amorphous SiO2 with 4.1 OH per nm², C atom (in a molecule with no bond to the surface; bonded to 3 H and Si; one of 3 alike) of intact adsorbed trimethyl(pyrrolidino)silane, coverage 0.69 per nm²
functional: HSE06 ΔSCF on r2SCAN+rVV10 geometries
remark: its lab check passed, but had no case like this; one small patch, and a learned potential made the glass; the surface is metastable, as it has a lower form; at best metastable, as a reacted form is lower
EB(C 1s) (adsorbate-free surface E_vac = 0, calibrated to one experimental line): 290.07 eV